transition-state theory on ωB97M-V//r2SCAN+rVV10 (no better than guessing on published processes) gives the initial uptake of Si3H8 with no inhibitor on Si0.5Ge0.5(100) (2×1) with a single H on each atom of every dimer versus amorphous SiO2, 4.1 OH/nm² (precursor partial pressure 10 Pa) (remark: r2SCAN+rVV10 missed its lab check on sticking probabilities; first steps on ideal surfaces, not a film's selectivity; one patch of a glass that a learned potential made; the slab has a lower form; this approach missed its lab check on selectivity) a log10(rate on H-terminated SiGe / rate on SiO2) at 400 °C of -2.5, a log10(rate on H-terminated SiGe / rate on SiO2) at 500 °C of -2.0 and a log10(rate on H-terminated SiGe / rate on SiO2) at 600 °C of -2.1.